DFT results

Within GGA-PBEsol, ZrGa2 (#191) (strained +1.5% in shear between [0001] and [11-20]) (remark: without LO-TO splitting) is found to have a highest phonon wavenumber at q = 0 (without LO–TO splitting) of 300 cm-1.
Within GGA-PBEsol, Pd2PtSn (P4/mmm) (-3% biaxial strain in the (001) plane) (remark: without LO-TO splitting) is found to have a highest phonon wavenumber at q = 0 (without LO–TO splitting) of 225 cm-1.
Cd2AsBr (#122) was studied in PBEsol+D3 (remark: without LO-TO splitting), where its highest phonon wavenumber at q = 0 (without LO–TO splitting) equals 274 cm-1.
Within MACE-MPA-0 (machine-learned potential), FeAuF6 (#148) (+1.6% biaxial (10-10) strain at constant perpendicular cell length) (remark: without LO-TO splitting) is found to have a highest phonon wavenumber at q = 0 (without LO–TO splitting) of 586 cm-1.
HfSeH2 (R3m) (-1.5% biaxial strain in the (0001) plane) was studied in rev-vdW-DF2 (remark: without LO-TO splitting), where its highest phonon wavenumber at q = 0 (without LO–TO splitting) equals 1487 cm-1.
Within MACE-MPA-0 (machine-learned potential), Pb2GeSiO8 (#12) (remark: without LO-TO splitting) is found to have a highest phonon wavenumber at q = 0 (without LO–TO splitting) of 681 cm-1.
Co4PtAl5 (#123) (strained +2.25% in shear between [110] and [001]) was studied in r2SCAN meta-GGA (remark: without LO-TO splitting), where its highest phonon wavenumber at q = 0 (without LO–TO splitting) equals 424 cm-1.
Within r2SCAN meta-GGA, tetragonal FeSi2 (uniaxial strain ε = -2% along [001]) (remark: without LO-TO splitting) is found to have a highest phonon wavenumber at q = 0 (without LO–TO splitting) of 596 cm-1.
Within r2SCAN meta-GGA, Mg5TiAl2 (#21) (remark: without LO-TO splitting) is found to have a highest phonon wavenumber at q = 0 (without LO–TO splitting) of 301 cm-1.
Within r2SCAN meta-GGA, Gd5In (#123) (remark: doubtful: it relaxed to a cell whose proportions differ from the given one's by over 8%; without LO-TO splitting) is found to have a highest phonon wavenumber at q = 0 (without LO–TO splitting) of 127 cm-1.
Within PET-OMat-S (machine-learned potential), Pb2Fe2OS2F2 (I4/mmm) (-3% biaxial strain in the (001) plane, other dimensions held) (remark: without LO-TO splitting) is found to have a highest phonon wavenumber at q = 0 (without LO–TO splitting) of 624 cm-1.
Ti3Cu (Pm-3n) was studied in N12 (remark: without LO-TO splitting), where its highest phonon wavenumber at q = 0 (without LO–TO splitting) equals 293 cm-1.
Within GGA-PBEsol, MoNi3 (#194) (remark: without LO-TO splitting) is found to have a highest phonon wavenumber at q = 0 (without LO–TO splitting) of 275 cm-1.
VPt (P4/mmm) (+1.5% biaxial strain in the (100) plane) was studied in HSE06 hybrid DFT (remark: without LO-TO splitting), where its highest phonon wavenumber at q = 0 (without LO–TO splitting) equals 221 cm-1.
Within GGA-PBEsol, Al3AsSb2 (#156) (at 1 GPa) (remark: without LO-TO splitting) is found to have a highest phonon wavenumber at q = 0 (without LO–TO splitting) of 360 cm-1.
Sr2ZnAl7 (#115) was studied in GGA-PBEsol (remark: without LO-TO splitting), where its highest phonon wavenumber at q = 0 (without LO–TO splitting) equals 374 cm-1.
Within HSE06 hybrid DFT, Ti3Sn (#221) (remark: without LO-TO splitting) is found to have a highest phonon wavenumber at q = 0 (without LO–TO splitting) of 259 cm-1.
Ta2WAl (#225) was studied in HSE06 hybrid DFT (remark: without LO-TO splitting), where its highest phonon wavenumber at q = 0 (without LO–TO splitting) equals 309 cm-1.
Zn2Al (#139) was studied in r2SCAN meta-GGA (remark: without LO-TO splitting), where its highest phonon wavenumber at q = 0 (without LO–TO splitting) equals 335 cm-1.
As4Se5 (#11) (at 1.5 GPa) was studied in MACE-MPA-0+D3(BJ) (machine-learned potential) (remark: without LO-TO splitting), where its highest phonon wavenumber at q = 0 (without LO–TO splitting) equals 235 cm-1.
Ba2SrB2O6 (C2/m) was studied in SevenNet-0 (machine-learned potential) (remark: without LO-TO splitting), where its highest phonon wavenumber at q = 0 (without LO–TO splitting) equals 1175 cm-1.
Mg3ZnSi2O8 (#8) (uniaxial strain ε = +1% along [001]) was studied in MACE-MPA-0 (machine-learned potential) (remark: without LO-TO splitting), where its highest phonon wavenumber at q = 0 (without LO–TO splitting) equals 799 cm-1.
Within r2SCAN meta-GGA, Ga4PSb3 (#115) (remark: without LO-TO splitting) is found to have a highest phonon wavenumber at q = 0 (without LO–TO splitting) of 319 cm-1.
BaCoNiP2 (I-4m2) was studied in SevenNet-l3i5 (machine-learned potential) (remark: without LO-TO splitting), where its highest phonon wavenumber at q = 0 (without LO–TO splitting) equals 336 cm-1.
Within r2SCAN meta-GGA, Cd2Mg3SSe4 (#160) (remark: without LO-TO splitting) is found to have a highest phonon wavenumber at q = 0 (without LO–TO splitting) of 368 cm-1.
TaCr2Mn (#216) was studied in optB88-vdW (remark: without LO-TO splitting), where its highest phonon wavenumber at q = 0 (without LO–TO splitting) equals 273 cm-1.
Within GGA-PBEsol, Cu2GaBS4 (#82) (remark: without LO-TO splitting) is found to have a highest phonon wavenumber at q = 0 (without LO–TO splitting) of 611 cm-1.
Ta2HfC2Si (#107) (lattice parameters set to Ta2NbC2Si values) was studied in PET-MAD-S 1.6 (machine-learned potential) (remark: without LO-TO splitting), where its highest phonon wavenumber at q = 0 (without LO–TO splitting) equals 689 cm-1.
Y2AsN (#123) was studied in WC (remark: without LO-TO splitting), where its highest phonon wavenumber at q = 0 (without LO–TO splitting) equals 294 cm-1.
Within GGA-PBEsol, Ba4Cu2Sb3P (Cm) (remark: without LO-TO splitting) is found to have a highest phonon wavenumber at q = 0 (without LO–TO splitting) of 281 cm-1.
Within r2SCAN meta-GGA, Pt5Pd (#65) (remark: without LO-TO splitting) is found to have a highest phonon wavenumber at q = 0 (without LO–TO splitting) of 199 cm-1.
Within PET-OMAD-S (machine-learned potential), MgCoGe (#129) ((001)-plane biaxial strain: +0.75%) (remark: without LO-TO splitting) is found to have a highest phonon wavenumber at q = 0 (without LO–TO splitting) of 288 cm-1.